First-principles data

crystal	space group	case	theory	remark	result
low-cristobalite SiO2(101) carrying 4.9 single (Q³) SiOH groups per 100 Å²	-	reaction O-AlMe(OiPr)* + H2O2 → O-Al(OMe)(OiPr)* + H2O (oxidant's insertion; following O-H* + AlMe2(OiPr) → O-AlMe(OiPr)* + CH4; the grafted Al is bonded to one O and one OH of the surface), A_cell = 1.63 nm²	HSE06-D3(BJ)//r²SCAN+rVV10	-	calculated gap of the thin slab with its surface states (before the step) 6.22 eV; highest occupied level of the slab (before the step, relative to vacuum) -7.50 eV; lowest unoccupied level of the slab (before the step, relative to vacuum) -1.28 eV; calculated gap of the thin slab with its surface states (after the step, with any gaseous product gone) 6.02 eV; highest occupied level of the slab (after the step, with any gaseous product gone, relative to vacuum) -7.31 eV; lowest unoccupied level of the slab (after the step, with any gaseous product gone, relative to vacuum) -1.29 eV
cubic Y2O3	Ia-3	F on O's site next to Hf on Y's site, charge -2, spin 1, on the Y site with 6 O at a mean 2.28 Å, about C1 symmetry, nucleus: O with 4 Y at 2.21 to 2.32 Å, 2.23 Å from the atom with the most spin	r²SCAN on HSE06 geometries	in a test radical the isotropic part was over 25% off the all-electron value	isotropic ¹⁷O hyperfine coupling a -9.38 MHz; axial ¹⁷O hyperfine coupling b (A∥ = a + 2b) -2.06 MHz
reaction TiCl4(gas) + 8 SiH2I2(gas) ⟶ TiSi2(solid) + 4 SiI4(gas) + 2 SiCl2(gas) + 8 H2(gas)	-	-	CCSD(T) with measured sublimation enthalpies and rev-vdW-DF2's formation energy of the solid	-	reaction enthalpy at 298 K 2.03 eV
bare a-Al2O3	-	surface O atom (bonded to H and 2 Al; donating an H bond to O; 0.2 Å below the adsorbate-free surface's top heavy atom) beside reacted MeOH (split into CH3O (on Al) and H (on O)), θ = 0.90 nm⁻²	r²SCAN+rVV10	one small patch, and a learned potential made the glass; other products may be lower	bond length O-H 1.01 Å; shortest bond length O-Al 1.80 Å; longest bond length O-Al 1.86 Å; hydrogen-bond length from H to its acceptor (donated to O) 1.58 Å
excess boron atom in a-TaN	-	one supercell, rate-limiting saddle of the lowest-barrier percolating path, N at 1.39 Å and Ta at 2.13, 2.33 and 2.36 Å nearby, without ZPE	RPBE on rescaled r²SCAN geometries	not checked against measurements; for H in metallic glasses such barriers are mostly above the measured ones; a learned potential made the glass	activation energy of permeation (per atom, from α-rhombohedral B) 2.34 eV
w-aluminum nitride	-	carbon substitutional on nitrogen next to a beryllium substitutional on aluminum, charge +4, C1 symmetry, local vibrational mode: the 3rd highest of 3	r2SCAN	less sure, as it changed much in a smaller cell	share of the mode's kinetic energy (on the defect's Be) 0.46; share of the mode's kinetic energy (on an N 1.60 Å from the defect's Be) 0.17; share of the mode's kinetic energy (on an N 1.43 Å from the defect's C) 0.10; share of the mode's kinetic energy (on the defect's C) 0.07; share of the mode's kinetic energy (on an N 1.65 Å from the defect's Be) 0.06; angle of the motion from the c axis (for the defect's Be) 24 degrees
the reaction Ir(EtCp)(cod)* + O* → Ir(cod)* + cyclo[C(CH2CH3)(O)CHCHCHCH]* on Ir(211)	-	cod: 1,5-cyclooctadiene	harmonic transition-state theory on optB88-vdW//rev-vdW-DF2	the same calculation in rev-vdW-DF2 missed its lab check on barriers; the saddle is only one stage's, and another may be higher; the barrier may be far too high, as the path may not begin at the reactant's lowest pose; DFT didn't follow the whole path	log10 of the backward rate constant in s⁻¹ (300 °C, per site at unit coverages) -11.1
(001) face of monoclinic HfO2, reconstructed while bare and then modified by replacing O with 2 Cl at 2.8 per nm²	-	recoil ejection of Hf from the surface, Hf given momentum along the outward surface normal, 4 Hf-O and 2 Hf-Cl bonds to the rest of the surface, Δz = 3.39 Å below the highest atom, 1.06 nm² cell, 0 K	RPBE on r²SCAN geometries	not checked against measurements	frozen-atom removal energy (to take neutral Hf far away with every atom frozen) 21.45 eV
hydrogen-passivated Si(100)-2×1 surface with one H bonded to each dimer Si atom	-	reaction Si-H* + Cu(hfac)(vtms) → Si-Cu(vtms)* + Hhfac (ligand exchange on a hydrogen-ended surface; vtms = vinyltrimethylsilane), A_cell = 1.18 nm²	HSE06-D3(BJ)//r²SCAN+rVV10	its k-points omit Γ, so the gap may be too wide	calculated gap of the thin slab with its surface states (before the step) 2.12 eV; highest occupied level of the slab (before the step, relative to vacuum) -5.50 eV; lowest unoccupied level of the slab (before the step, relative to vacuum) -3.38 eV; calculated gap of the thin slab with its surface states (after the step, with any gaseous product gone) 2.12 eV; highest occupied level of the slab (after the step, with any gaseous product gone, relative to vacuum) -4.36 eV; lowest unoccupied level of the slab (after the step, with any gaseous product gone, relative to vacuum) -2.24 eV
gaseous Se(OiPr)2⁻	-	doublet, anion of: diisopropoxoselenium	ωB97X-D3(BJ)	-	Hirshfeld charge on the Se atom -0.08 e; Hirshfeld charge on each isopropoxo ligand -0.46 e; Hirshfeld spin population on the Se atom 0.68; Hirshfeld spin population on each isopropoxo ligand 0.16
germanium	Fd-3m, cubic	decohesion at a (111) layer of tin atoms substituting for germanium, Sn coverage 1.79 atoms nm⁻² or 1 per 4 primitive 1×1 cells, no net cell charge, cleavage through a 2.46 Å interlayer gap	r2SCAN	not checked against measurements; less certain, as the guest may lift the face's reconstruction	change in the relaxed work of separation per Sn atom (its segregation energy from the crystal to the new surface, negative if it embrittles) -0.43 eV; relative change in the relaxed work of separation (from the pure crystal's) -5.2 %; relaxed work of separation (both faces together) 2.21 J/m²
HCO adsorbed on Ru(0001) precovered with 0.6 cymene per nm²	-	1.59 nm² cell, cymene: p-cymene	r²SCAN+rVV10//rev-vdW-DF2	the same calculation in rev-vdW-DF2 missed its lab check on clean surfaces; an adsorbed state may be short-lived; the clean surface's cell may differ in width	change in adsorption energy from the clean surface (positive if weaker) 0.06 eV
free sheet of graphene	-	one impact of a neutral 5 eV F atom, incident along the normal, aimed at a point 0.1 Å from the highest C atom, on a line that passes 0.10 Å from C at the top and 1.36 Å from C at the top, slab at 0 K, at the moment of the greatest force on the projectile	r²SCAN molecular dynamics	the total energy wasn't well conserved; one trajectory, not a mean	kinetic energy of the projectile 0.55 eV
Si(SiH3)F2-H + OH⁻ + N(CH3)4⁺ (aq), Si-H bond cleavage (Si cluster)	-	with 3 extra water molecules treated explicitly, 1 mol L⁻¹ preassembled etchant, via an associative pathway	r²SCAN-D4/SMD//B3LYP-D4	this method missed its lab check; another path, with a much lower barrier, may be taken instead	Gibbs energy barrier at 25 °C (largest rise from the reactants or any minimum reached first) 49.1 kJ/mol; log10 of the Eyring rate per bond in s⁻¹ (25 °C, 1 mol/L of preassociated etchant) 4.2
clean GaSb(110) surface	-	etch step *GaF + HF(g) → *GaF-F + H (on 1 Sb), where F is shared with Ga (HF splitting its H-F bond; once the site has reacted with 1 HF), A_cell = 1.58 nm²	r²SCAN+rVV10	charges from the smooth valence density	Bader charge of the reacting Ga atom at the transition state 1.14 e; Bader charge of the reacting Sb atom at the transition state -0.25 e; Bader charge of the reacting F atom at the transition state -0.74 e; Bader charge of the reacting H atom at the transition state 0.18 e
amorphous oxide of Ga and Zn in the atomic ratio 5:1	-	Ga atom (bonded to 5 O; to 4 O without the defect; 2.45 Å from the defect) at interstitial H (charge -1; as a hydroxyl; nearest metals Ga at 2.4 Å, Ga at 2.5 Å, Ga at 2.5 Å, Ga at 2.7 Å and Ga at 2.9 Å)	r2SCAN	such values missed their lab check; a learned potential made the glass; metals trap two of the electrons; includes a lasting rearrangement of the glass	quadrupole coupling C_Q of ⁷¹Ga 13.4 MHz; field-gradient asymmetry η 0.68
rhodium interstitial in amorphous hydrogenated silicon, 10 at.% hydrogen	-	charge -1 e, most stable site in each amorphous cell, cell-averaged	r2SCAN	a learned potential made the glass	net spin moment 0.0 μB
cleavage of the Si–Sn bond by aqueous HF2⁻ in the SiH2(OH)-SnH3 cluster model of SiGeSn	-	microsolvated by 3 extra waters, 1 mol/L etchant, associative route	DLPNO-CCSD(T)/CBS//B3LYP-D4 plus ωB97M-V/SMD solvation	this method missed its lab check; rough, as its top isn't a saddle	Gibbs energy barrier at 25 °C (largest rise from the reactants or any minimum reached first) 46.6 kJ/mol; log10 of the Eyring rate per bond in s⁻¹ (25 °C, 1 mol/L of etchant) 4.6
amorphous oxide of In and Ga in the atomic ratio 1:5	-	O atom (bonded to 3 Ga; 3.63 Å from the defect) at an O vacancy (charge +2; the missing O was bonded to 3 Ga; nearest metals Ga at 2.1 Å, Ga at 2.4 Å, Ga at 3.0 Å, Ga at 3.1 Å and Ga at 3.6 Å)	r2SCAN	such values missed their lab check; a learned potential made the glass; includes a lasting rearrangement of the glass	quadrupole coupling C_Q of ¹⁷O 5.77 MHz; field-gradient asymmetry η 0.39
parallel bilayer of GaSe-type AlSe on GaSe in AbbA AbbA stacking	-	anion positions in capital letters, lowest plane first, strained to remove the lattice mismatch	optB86b-vdW	not checked against measurements; sensitive to the choice of valence shells	energy relative to AbbA BccB stacking 67.42 meV per unit cell; interlayer spacing between the facing atomic planes 3.858 Å
amorphous mixed oxide of indium, gallium and zinc in the atomic proportions 1:4:1	-	O atom (bonded to 1 Ga and 3 Zn; to 1 Ga and 2 Zn without the defect; 2.63 Å from the defect) at an O vacancy holding one H (charge -1; as H on metal; the missing O was bonded to 1 In, 1 Ga and 1 Zn; nearest metals Zn at 2.2 Å, Ga at 2.2 Å, In at 2.5 Å, Ga at 2.8 Å and Zn at 3.1 Å)	HSE06 on r²SCAN geometries	such values missed their lab check; a learned potential made the glass; it may ionize in a larger cell; metals trap two of the electrons, and in HSE06 such forms are almost never as stable as charge +1	quadrupole coupling C_Q of ¹⁷O -2.35 MHz
alpha-gallium nitride	-	platinum substitutional on gallium, charge -1, spin 1, about C3v symmetry, nucleus: Ga with 4 N at 1.90 to 1.96 Å, 3.03 Å from the atom with the most spin, mean of 3 alike	HSE06	-	quadrupole coupling eQVzz/h of ⁶⁹Ga -12.2 MHz; field-gradient asymmetry η 0.29; net spin on the atom (in its Voronoi cell) 0.008 electrons; net s spin on the atom (in its PAW sphere) 0.002 electrons; net p spin on the atom (in its PAW sphere) 0.004 electrons; net d spin on the atom (in its PAW sphere) 0.002 electrons
strontium-doped HfO2 in the polar Pca2_1 phase, Sr on 6.25% of cation sites with compensating V_O on 3.12% of O sites	-	on a (001) polar-phase template at +2% epitaxial strain, in its own energetically favored orientation, one Hf30Sr2O62 quasirandom configuration	r2SCAN	not checked against measurements	energy relative to the polar Pca21 film -18.4 meV per formula unit
β-Si3N4(10-10) surface terminated with 4.5 NH2 and 4.5 NH per nm²	-	band of the Hf-N stretch of N bonded to two C and Hf (mixed with the rock of CH3 bonded to N; 2 modes per cell) at the reacting site after the step N-H* + Hf(NMe2)4 → N-Hf(NMe2)3* + HNMe2, 1.3 nm² per periodic cell	rev-vdW-DF2	such values missed their lab check in r2SCAN+rVV10; the product may have lower forms; less sure, as it couples to atoms that were held	harmonic wavenumber (intensity-weighted mean) 512 cm-1